First-principles data

| crystal | functional | remark | bond dissociation energy at 0 K [eV] |
|---|---|---|---|
| gas-phase dissociation BMe → B + CH3 | CCSD(T)//ωB97X-D3(BJ) | not checked against measurements | 3.88 |